Computed values

r2SCAN+rVV10 run on α-Al2O3 (0001) (hydroxylated, bridging OH: 15.3 nm⁻²), C atom (in C4H10AlO2; bonded to 3 H and C; one of 2 alike) of the adsorbed product of the step O-AlMe(OiPr)* + H2O2 → O-Al(OMe)(OiPr)* + H2O (earlier: AlMe2(OiPr) monomer binds at O-H and loses Me as CH4), coverage 0.73 per nm² (remark: the product may have lower forms) finished: shortest bond length C-H = 1.09 Å, longest bond length C-H = 1.10 Å, bond length C-C = 1.52 Å, height above the adsorbate-free surface's top heavy atom = 4.1 Å
r2SCAN+rVV10 run on clean (110) surface of In0.5Ga0.5As, C atom (bonded to 3 H and C; one of 2 alike) of intact adsorbed acetylacetone (enol), coverage 0.69 per nm² (remark: the alloy is an ordered stand-in) finished: shortest bond length C-H = 1.09 Å, longest bond length C-H = 1.10 Å, bond length C-C = 1.48 Å, height above the adsorbate-free surface's top heavy atom = 2.5 Å